Bi2STeI2 [Pm, monoclinic], free-standing 2D crystal, 3 layers | r2SCAN+D3(BJ) | hole mass (harmonic mean over directions): 0.814 m_e
β-Si3N4 | DFT-PBEsol | hole mass (harmonic mean over directions): 1.004 m_e
SrTiF6 [R-3m, rhombohedral] | DFT-r2SCAN | hole mass (harmonic mean over directions): 2.826 m_e
SrMgZnSb2O8 [P3] | DFT-r2SCAN (remark: doubtful) | hole mass (harmonic mean over directions): 6.151 m_e
SrInBF6 [P1, triclinic], free-standing 2D crystal, 1 layer | r2SCAN+rVV10 (remark: doubtful) | hole mass (harmonic mean over directions): 2.305 m_e
Hf3ZrPt4Ga2Bi2 [C2] | r2SCAN+D3(BJ)-ATM | hole mass (harmonic mean over directions): 0.370 m_e | energy of mixing from Zr2Pt2GaBi and Hf2Pt2GaBi in the I-42d structure: -0.365 meV/atom
Sr8Si3GeO16 [P1] | DFT-PBEsol (remark: doubtful) | hole mass (harmonic mean over directions): 2.473 m_e
NbOBr2 [P-1], sheet, 2 layers | DFT-r2SCAN (remark: doubtful) | hole mass (harmonic mean over directions): 5.411 m_e
SnS2 [R-3m, rhombohedral], free-standing 2D crystal, 2 layers | PBEsol+D3(BJ) | hole mass (harmonic mean over directions): 0.495 m_e
ScHOSe [P2_1/m, monoclinic] | DFT-r2SCAN | hole mass (harmonic mean over directions): 0.667 m_e
Y2Ni2O5 [P4_2/m, tetragonal] | r2SCAN+rVV10 (remark: doubtful) | hole mass (harmonic mean over directions): 8.275 m_e
Tl2O [R-3m, rhombohedral], free-standing 2D crystal, 4 layers | rev-vdW-DF2 (remark: doubtful) | hole mass (harmonic mean over directions): 2.842 m_e
AgHg2AlS4 [I-42m, tetragonal] | HISS (remark: doubtful) | hole mass (harmonic mean over directions): 0.786 m_e
BSe [Fmm2, orthorhombic], free-standing 2D crystal, 2 layers | v2-sregTM (remark: doubtful: the result may owe much to the strain of another method's geometry) | hole mass (harmonic mean over directions): 7.020 m_e
K2HfHF5 [Amm2] | DFT-PBEsol (remark: doubtful) | hole mass (harmonic mean over directions): 7.283 m_e
Ga2AlPAs2 [Imm2] | WC+SOC | hole mass (harmonic mean over directions): 0.167 m_e
Cs6RbKAu4P4 [Cm, monoclinic] | LAK | hole mass (harmonic mean over directions): 1.131 m_e
HfTiSiGeO8 [Imm2] | DFT-r2SCAN | hole mass (harmonic mean over directions): 1.658 m_e
Al4NPAs2 [I-42m] | DFT-PBEsol (remark: doubtful) | hole mass (harmonic mean over directions): 0.355 m_e
SnSiO4 [P6_3mc, hexagonal] | DFT-r2SCAN (remark: doubtful) | hole mass (harmonic mean over directions): 2.824 m_e
Hg2Al7InSb8Te2 [Pm, monoclinic] | N12 | hole mass (harmonic mean over directions): 0.135 m_e | energy of mixing from HgIn4Sb4Te and HgAl4Sb4Te in the R3m structure: 3.254 meV/atom
Ag2SnS2Te [Cmc2_1, orthorhombic] | r2SCAN+rVV10+SOC | hole mass (harmonic mean over directions): 0.218 m_e
BiSeCl [Pnma, orthorhombic] | WC | hole mass (harmonic mean over directions): 1.424 m_e
Si2OSe3 [C2/m] | rVV10 | hole mass (harmonic mean over directions): 1.702 m_e
Rb2MnHgCl6 [Fm-3m, cubic] | HISS (remark: not the ground state; doubtful) | hole mass (harmonic mean over directions): 0.492 m_e
HfSnS4 [C2/c, monoclinic], free-standing 2D crystal, 1 layer | WC | hole mass (harmonic mean over directions): 0.383 m_e
Sr2HfZrO6 [I4/m, tetragonal] | MS-B86bl (remark: doubtful) | hole mass (harmonic mean over directions): 2.187 m_e
Sb2STe2 [R-3m, rhombohedral], free-standing 2D crystal, 2 layers | r2SCAN+D3(BJ) | hole mass (harmonic mean over directions): 0.470 m_e
KNaGe2As2 [P3m1, trigonal] | DFT-PBEsol | hole mass (harmonic mean over directions): 0.272 m_e | shear modulus (Hill average): 22.67 GPa | Young's modulus (Hill average): 56.13 GPa | elastic constant C11: 80.35 GPa | elastic constant C12: 20.81 GPa
NaBaSr3Ta3O12 [R-3m, rhombohedral] | r2SCAN+rVV10 (remark: doubtful) | hole mass (harmonic mean over directions): 1.149 m_e
Al2NP [P1] | LMBJ (remark: doubtful) | hole mass (harmonic mean over directions): 0.532 m_e
Sr5PbTe6 [P-31m, trigonal] | N12 | hole mass (harmonic mean over directions): 0.564 m_e | shear modulus (Hill average): 18.84 GPa | Young's modulus (Hill average): 47.63 GPa | highest zone-centre vibration of the computed cell: 152.2 cm⁻¹ | energy of mixing from SrTe and PbTe in the P63/mmc structure: 3.868 meV/atom | Poisson's ratio (Hill average): 0.265